Calculations on the gas-phase reaction Al(dmap)Cl2 → AlCl2 + dmap (dmap: 1-dimethylamino-2-propoxide) with a collision-limit estimate on PBE0-D3(BJ) with Lindemann falloff (remark: not checked against measurements) yield a log10 of an upper bound on the rate constant in s⁻¹ at 300 °C, in 100 Pa of N$_2$ of -30.6.